A15 RhNb3 by SCAN+rVV10 -> density of states N(E) averaged over approximately E_F ± 0.4 eV 0.779 states/eV per atom
ZrMn4Cu in F-43m by PBEsol -> density ρ 8.319 g/cm3, nearest-neighbor distance averaged over all atoms 2.476 angstrom, lattice constant a 6.687 angstrom, average nearest-neighbor distance around Mn (CN = 6) 2.364 angstrom
LiNbIrTl in F-43m by BLYP (remark: without LO-TO splitting) -> highest Γ-point phonon frequency 338 cm⁻¹
Hg2Zn2SSe3 in #156 by HSE06 -> computed bandgap energy 0.8 eV
Mg2LaTaSe6 in R-3 by GAM (remark: without LO-TO splitting) -> highest Γ-point phonon frequency 218 cm⁻¹
Pt5IrNb2 in #139, -2% uniaxial strain along [100] by r2SCAN -> unit-cell edge length c 8.090 angstrom, density ρ 18.23 g/cm3, nearest-neighbor distance averaged over all atoms 2.728 angstrom, shortest center-to-vertex distance in the Ir coordination polyhedron 2.728 angstrom, longest Ir–X distance (X = first-shell neighbor) 2.811 angstrom, mean lateral strain ε_lat 0.626 %
CuPd2Pt in #65 by LDA -> cell volume per atom 14 A^3/atom
Ga3In3Sb5P in #8 by r²SCAN+SOC -> computed bandgap energy 0.0 eV